Simulation summary

Compound; Space group; Functional; Average interband ε₂ between 800 and 2500 nm
TaWTe4; Cm; r2SCAN+rVV10; 16
Ba21Al40; P31m; r2SCAN; 40
BaCa2RhIn; P4/mmm; r2SCAN; 16
CaRh2GeSi; I4mm; r2SCAN; 23
BaAu3Al; Immm; r2SCAN; 33
1T-VSe2; -; r2SCAN+rVV10; 16
LaRh6Sb4; P-6m2; r2SCAN; 24
HfTiNb; C2/m; r2SCAN; 56
La4RuRh2; C2/m; r2SCAN; 30
Ba2GaSi3; Fmmm; r2SCAN; 20
PrB4; P4/mbm; r2SCAN; 31
HfIr4Sn6; I-42m; r2SCAN; 22
SrPtCuAl5; Imm2; r2SCAN; 29
MgTiIrPt; I-4m2; r2SCAN; 25
YSc2ZrSb2; I4mm; r2SCAN; 21
La3HfBi5; P63/mcm; r2SCAN+rVV10; 21
Ni3Zn; Cmmm; r2SCAN; 41
Ni2Rh2GeSi; P4mm; r2SCAN; 30
Zr2Rh2In3; C2/m; r2SCAN; 35
marcasite-type RuN2; -; r2SCAN; 32
Zr2MoIr; P4/mmm; r2SCAN; 40
Zr5AgIn4; P4/mmm; r2SCAN; 34
InTiSe2; P-6m2; r2SCAN; 18
Ti5Ru4Ag; P4/mmm; r2SCAN; 30